1. C13H16Br2Zr [P-1]: r2SCAN+rVV10 bulk modulus 10 GPa